TASK on r2SCAN geometries run on B-doped InP (F-43m, 3.1×10²⁰ cm⁻³, 1.56% of In sites substituted), periodic dopant array, charge state q = 0, cell fixed to the undoped r2SCAN+rVV10 lattice, no SOC (remark: not checked against measurements) finished: ΔE of the lowest split CBM level (doped minus undoped) = -0.137 eV, spectral weight of the lowest CBM-derived level = 83 %, shift of the second-lowest split CBM level upon doping = 0.376 eV, CB-edge spectral weight in the 2nd-lowest split level = 14 %
RPBE//rev-vdW-DF2 run on surface reaction MoOCl_ads → MoCl_ads + O_ads on tetragonal MoSi2(110) terminated by both Mo and Si atoms (remark: this method puts whole depositions too far uphill) finished: ΔE of reaction with adsorbates at infinite separation = 0.60 eV
DD-r2SCAN run on monoclinic HfO2 [P21/c, No. 14], silicon–vacancy defect pair (SiHf–VO), O site with 3 Hf ligands, mean bond length 2.08 Å, net spin moment 0 μB when the charge is -2 and 1 μB when it is -3, metastable geometry at charge -2 (remark: it has rearranged away from the named sites; a lower electronic state was found; one charge is never the lowest (negative U); the host also self-traps holes; such values missed their lab check) finished: vertical emission energy for recombination of a valence band hole with the defect in charge state -3 = 4.14 eV
r²SCAN run on amorphous InGaZnO4 of low density (5.24 g/cm³), Ga atom (bonded to 4 O; 3.66 Å from the defect) at interstitial H (charge -1; as a hydroxyl; nearest metals Zn at 2.5 Å, Zn at 2.6 Å, In at 2.8 Å, Ga at 2.9 Å and Zn at 3.1 Å) (remark: not checked against measurements; a learned potential made the glass; the structure isn't a minimum in HSE06; metals trap two of the electrons, and in HSE06 such forms are almost never as stable as charge +1; without the cell's charged background, about 0.2 eV higher per unit of positive charge; with the core hole its sign may differ) finished: initial-state ΔBE(Ga 1s) vs. the Ga mean in the defect-free film = 0.25 eV, initial-state contribution to the Ga 1s binding energy shift, referenced to the same atom with no defect present = 0.42 eV
r2SCAN on HSE06 geometries run on h-BN [P63/mmc, No. 194], carbon–carbon defect pair (CB–CN), at the measured lattice, charge +1, spin 1/2, about C2v symmetry, nucleus: C with 1 C at 1.43 Å and 2 B at 1.54 Å, part of the defect and with the most spin (remark: in a test radical the isotropic part was over 25% off the all-electron value) finished: carbon-13 contact hyperfine coupling = 76.3 MHz, ¹³C anisotropic hyperfine parameter b (A∥ = a + 2b) = 48.9 MHz
HSE06 run on zinc-blende InP [F-43m], Cd on In's site next to O on P's site, in its lowest form at each charge finished: formation energy change ΔE_form of the defect in charge state 0 for a -1.5% hydrostatic change in cell volume = -96 meV, formation energy change ΔE_form of the defect in charge state 0 for a +1.5% hydrostatic change in cell volume = 85 meV, change in defect formation energy at -2% biaxial strain in the (001) plane, most favorable orientation, charge state 0 = -135 meV, change in defect formation energy at +2% biaxial strain in the (001) plane, most favorable orientation, charge state 0 = 91 meV, change in defect formation energy at -1% strain under uniaxial stress along [110] for charge state 0, most favorable orientation = -48 meV, change in defect formation energy at +1% strain under uniaxial stress along [110] for charge state 0, most favorable orientation = 4 meV
PBE0-D3(BJ)/SMD//B3LYP-D4 run on water attack on the Ge-H bond of the GeH(SiH3)2-H cluster (model for SiGe), aided by H3PO4, in aqueous solution, direct mechanism with no adduct intermediate, 3 additional explicit waters, etchant concentration 1 mol/L (remark: this method missed its lab check; the change with temperature is unreliable; ωB97M-V's barriers for Ge and SiGe are far above those from measured etch rates) finished: log10(k_Eyring/s⁻¹) per bond at 80 °C with 1 mol/L etchant = -10.3, log10(k_Eyring/s⁻¹) per bond at 160 °C with 1 mol/L etchant = -7.7
RPBE//rev-vdW-DF2 run on reaction Cu(hfac)(vtms)(g) + 11/2 H2O2(g) → Cu(s) + vtms(g) + 5 CO2(g) + 3 H2O(g) + 6 HF(g), hfac: hexafluoroacetylacetonate, vtms: vinyltrimethylsilane, SiC5H12 (remark: this method missed its lab check, putting depositions too far uphill) finished: E_elec(products) − E_elec(reactants) = -20.55 eV, reaction free energy at 200 °C with each gas at 1 bar = -26.74 eV, reaction free energy at 300 °C with each gas at 1 bar = -27.94 eV, reaction free energy at 400 °C with each gas at 1 bar = -29.14 eV
HSE06 on r2SCAN geometries run on amorphous oxide with a metal composition of In:Ga:Zn = 2:1:3, O atom (of a hydroxyl; neighbours Ga at 1.94 Å (which has 4 O), Zn at 2.03 Å (4 O), Zn at 2.28 Å (5 O); H at 0.986 Å; 0.99 Å from the defect) at interstitial H (charge -1; as a hydroxyl; nearest metals Zn at 2.4 Å, Ga at 2.4 Å, Zn at 2.4 Å, Zn at 2.7 Å and Ga at 3.1 Å) (remark: such values missed their lab check; a learned potential made the glass; it may ionize in a larger cell; metals trap two of the electrons, and in HSE06 such forms are almost never as stable as charge +1) finished: electric quadrupole coupling constant C_Q of the O-17 nucleus = -5.25 MHz, quadrupolar asymmetry parameter ηQ = 0.49
r2SCAN+rVV10 run on α-cristobalite SiO2(101) with a single-silanol density of 4.9 nm⁻², band of the C-H stretch of CH bonded to two C and Hf (5 modes per cell) at the reacting site before the step O-Hf(C5H5)(OH)2* + H2O → O-Hf(OH)3* + CpH (earlier: HfCp(NMe2)3 binds at O-H and loses NMe2 as HNMe2, then H2O replaces the grafted group's NMe2 with OH, releasing HNMe2 (twice)), supercell cross-section 1.6 nm² (remark: not checked against measurements) finished: IR intensity per cell with the field normal to the surface = 0.4 km/mol
HSE06 ΔSCF run on HfO2/SiO2/Si0.75Ge0.25(001) (channel strained to Si), added C atom (bonded to 1 H at 1.14 Å and 3 Si at 1.93 to 1.95 Å; 2.7 Å into the Si0.75Ge0.25 from the Si0.75Ge0.25/SiO2 interface at the channel's upper face) at C on Si's site with added H (charge -1; 3.0 Å into the Si0.75Ge0.25 from the Si0.75Ge0.25/SiO2 interface at the channel's upper face) in a stack (remark: atoms' shifts narrowly missed their lab check; one small model of the interface; the alloy is an ordered stand-in) finished: C 1s core-level energy below the Si0.75Ge0.25 valence band maximum, with one-point calibration to experiment = 282.91 eV
HSE06 run on O vacancy near the interface of nitrided SiO2 on 4H-SiC(11-20), 3.4 Å deep in the a-SiO2 layer measured from interface 1, bonded to 2 Si (remark: one site in one model; one charge is only metastable; this method missed its lab check; includes rebonding) finished: E_opt(+1 → 0) above EV of 4H-SiC = 1.37 eV, Franck-Condon relaxation energy in charge state 0 after the vertical transition from +1 = 2.28 eV, mass-weighted displacement ΔQ between charge states +1 and 0 = 3.9 amu^½ Å
r2SCAN on r2SCAN+rVV10 geometries run on 2H-MoTe2 (space group P63/mmc) doped with 1.6×10²¹ cm⁻³ vanadium occupying 12.5% of the molybdenum sites, periodically doped bulk layered solid, neutral dopants, cell held at the pristine r2SCAN+rVV10 size and shape, no spin-orbit interaction (remark: not checked against measurements) finished: VBM shift upon doping, with host-core alignment = 0.152 eV, Bloch spectral weight of the VB edge = 79 %, V-projected weight of the valence-band edge = 16 %, spin splitting at the top of the valence band (E_minority − E_majority) = 0.212 eV, dopant-induced CB edge shift (host-core reference) = 0.055 eV, remaining spectral weight at the bottom of the conduction band = 93 %
ωB97M-V/SMD//B3LYP-D4 run on the aqueous cleavage of the Si-Ge bond of SiH(OH)2-GeH3 (a cluster model of SiGe) by water (helped by H3PO4), 3 further explicit waters, etchant at 1 mol/L, associative path (remark: this method missed its lab check; ωB97M-V's barriers for Ge and SiGe are far above those from measured etch rates) finished: maximum Gibbs energy rise from the reactants or any minimum to a later transition state at 25 °C = 87.2 kJ/mol, log10(k_Eyring/s⁻¹) per bond at 25 °C with 1 mol/L etchant = -2.5, per-bond log_10(k_TST/L mol⁻¹ s⁻¹) at 25 °C in the dilute limit = -2.5
ωB97X-D3(BJ) run on reactant complex (RC) of the protolysis RhCl3(g) + PH3(g) → Rh(PH2)Cl2(g) + HCl(g), S = 0 finished: scissile Rh–Cl bond distance = 2.27 angstrom, Mayer bond order of the reaction's scissile Rh–Cl bond = 0.90, scissile H–P bond distance = 1.40 angstrom, Mayer bond order of the reaction's scissile H–P bond = 0.94, Rh–P distance (bond formed in the reaction) = 2.14 angstrom, MBO of the Rh–P bond that forms in the reaction = 1.13
r²SCAN run on InN (P63mc) with Si on 2.78% of the In sites (8.9×10²⁰ cm⁻³), periodic array of neutral dopants, at the undoped r2SCAN lattice, no spin-orbit coupling (remark: the same calculation in HSE06 missed its lab check) finished: Fermi energy EF above the valence-band maximum (VBM) = 1.609 eV, blue shift of the absorption edge = 1.700 eV, electron conductivity effective mass = 0.431 m_e, unscreened plasma frequency = 1.69 eV
rev-vdW-DF2 run on reaction of adsorbed Al(CH3)3F with adsorbed WOF3 to form adsorbed Al(CH3)2F and WO(CH3)F3 on W(110) (remark: this method missed its lab check; a pose with a barely broken bond is lower; a lower path, on which other bonds change too, may exist; further bonds break past the saddle) finished: transition-state energy relative to the separately adsorbed reactants = 1.48 eV
TASK on r2SCAN geometries run on wurtzite-phase CdS (P6_3mc) with an Cl concentration of 2.8×10²⁰ cm⁻³ (1.39% of the S sites), periodic dopant array, charge state q = 0, cell fixed to the undoped r2SCAN+rVV10 lattice, no SOC (remark: not checked against measurements) finished: calculated Eg (undoped host) = 2.785 eV
ωB97X-D3(BJ) run on gaseous TaBr(CO)4 finished: net dipole moment = 0.28 D
r2SCAN+rVV10 run on glassy Sc2O3, one Kr atom, at one cell's bottleneck, in a ring of 5 Sc and 5 O atoms, centred 1.99 Å from the nearest atom of the undisturbed glass, closest contact Kr to O 2.43 Å, at the transition state (remark: a learned potential made the glass; bonds of the glass change; a lower path may be missing) finished: harmonic wavenumber ν̃ of the highest-frequency guest mode in a rigid glass matrix = 250 cm-1, 2nd largest harmonic wavenumber of the guest species with the host immobilized = 220 cm-1
HSE06-D3(BJ)//r2SCAN+rVV10 run on clean Ge(001)-(2×1) under −3.0% biaxial strain, reaction Si2H6(g) → SiH3* + SiH3* (dissociative adsorption; the two halves go to the two atoms of one dimer) at whichever two nearby dimer atoms give the lowest path (bare Ge and bare Ge), periodic surface cell, 2.41 nm² (remark: not checked against measurements) finished: pre-reaction adsorption energy, negative when bound = -0.73 eV, product energy referenced to the separated reactants = -2.11 eV
HSE06 run on interstitial H near the interface of Hf0.5Zr0.5O2/SiO2 on Si(001), 0.7 Å into the amorphous SiO2 from interface 2, the first interface of SiO2 with Hf0.5Zr0.5O2, bonded to 1 O at charge +1, bonded to 1 Hf + 1 Zr at charge -1 (remark: one site in one model; its depth differs with its charge; this method missed its lab check) finished: +1/-1 trap level above the silicon valence band edge = 0.55 eV, EC − Et (+1/-1, Si) = 0.58 eV, (+1/-1) charge transition level above the VBM of amorphous SiO2 = 4.07 eV, E_CBM(a-SiO2) − ε(+1/-1) = 3.40 eV, (+1/-1) charge transition level above the VBM of amorphous Hf0.5Zr0.5O2 = 3.65 eV, E_CBM(a-Hf0.5Zr0.5O2) − ε(+1/-1) = 1.66 eV
TASK on r2SCAN geometries run on GaAs (F-43m) with Ti on 3.12% of the Ga sites (6.9×10²⁰ cm⁻³), periodic array of neutral dopants, at the undoped r2SCAN lattice, site symmetry -42m, no spin-orbit coupling (remark: not checked against measurements; another form is close in energy, and other methods may prefer it) finished: calculated mean energy of the second-lowest majority-spin in-gap impurity band relative to the VBM = 1.22 eV, calculated bottom of the second majority-spin impurity band from the bottom of the gap, above the valence-band edge = 1.17 eV, calculated upper edge of the second-lowest majority-spin in-gap impurity band relative to the VBM = 1.27 eV, filling fraction of the second-lowest in-gap impurity band in the majority-spin channel = 0.0 %, localisation on Ti of the next-to-lowest majority-spin impurity band in the gap = 82 %, 2nd-lowest majority-spin in-gap IB weight on Ti's neighbors = 2 %
r2SCAN+rVV10 run on PH3 adsorbed on Si(111)-(1×1)-F with monolayer F termination of the top Si atoms, non-dissociative adsorption, θ = 0.87 nm⁻² (remark: an idealized termination) finished: shortest nonbonded distance from P of the adsorbed species to F of the substrate surface = 2.81 angstrom, largest adsorption-induced change in P-H bond length = -0.006 angstrom
rev-vdW-DF2 run on N2H4 on Rh(111) with 9.9 preadsorbed F atoms per nm², cell cross-section 1.01 nm^2 (remark: this method missed its lab check on clean surfaces) finished: binding energy to the surface (negative if bound) = -3.67 eV, shift in adsorption energy vs. the clean surface (positive if weaker) = -2.10 eV
optB88-vdW//rev-vdW-DF2 run on reaction HiPr-amd* → iPr-amd* + H* on Al/Cu-terminated θ-CuAl2(101), HiPr-amd: N,N'-diisopropylacetamidine, iPr-amd: N,N'-diisopropylacetamidinate (remark: the same calculation in rev-vdW-DF2 missed its lab check) finished: transition-state energy relative to the adsorbed reactant = 0.74 eV, ETS − E(gas-phase reactant) = -0.79 eV
r²SCAN run on ZnS (wurtzite), Mg content 50% of cation sites, stress-free, one Zn24Mg24S48 SQS, homogeneous ferroelectric reversal along the path through the layered-hexagonal nonpolar reference (remark: not checked against measurements) finished: energy barrier for polarization reversal = 211.8 meV per formula unit, energy offset of the reversed-polarization state from the starting state, without dopant migration = 0.1 meV per formula unit
r2SCAN + T-matrix and Boltzmann transport run on bixbyite In2O3 [Ia-3, No. 206], nitrogen at the oxygen position (NO), net charge -1 per defect, number density 1 x 10^20/cm^3, scattering by free charge carriers excluded (remark: this method missed its lab check on dopants that give free carriers; the defect's scattering is probably a little low) finished: average phonon-defect scattering rate at 0.5 THz due to force-constant changes only = 0.0032 ns⁻¹, average phonon-defect scattering rate at 1 THz due to force-constant changes only = 0.051 ns⁻¹, average phonon-defect scattering rate at 1.5 THz due to force-constant changes only = 0.27 ns⁻¹, average phonon-defect scattering rate at 2 THz due to force-constant changes only = 0.95 ns⁻¹, average phonon-defect scattering rate at 3 THz due to force-constant changes only = 5.5 ns⁻¹, average phonon-defect scattering rate at 4 THz due to force-constant changes only = 10 ns⁻¹
r²SCAN run on O vacancy in amorphous In–Si–O with a cation ratio In:Si of 5:1, per-site values, averaged (remark: a learned potential made the glass; probably too shallow; leaves out levels buried in the valence band, so may be too shallow; some of its traps are shallow in r2SCAN, and may ionise in a larger cell) finished: occupied Kohn–Sham defect level relative to the CBM, q = 0 = -0.69 eV
RPBE//rev-vdW-DF2 run on the reaction CH3OH* → CH3O* + H* on Ir(211) precovered with 1.6 (EtCp) per nm², 1.82 nm² cell (remark: not checked against measurements) finished: ΔE of reaction with adsorbates at infinite separation = -0.73 eV
DD-r2SCAN run on HfZrO4 [Pc], Sr on Hf's site next to a vacancy of O, an ordered alloy, in its lowest form at each charge (remark: not checked against measurements) finished: relaxation volume in charge state -1 with the Fermi level at the valence band maximum = 9.7 Å^3, relaxation volume for q = -1, EF at the CBM = 7.6 Å^3
r²SCAN run on ferroelectric LiTaO3 [R3c, No. 161], tin at the tantalum position (SnTa) finished: no. of unpaired e⁻ (charge +1) = 0.0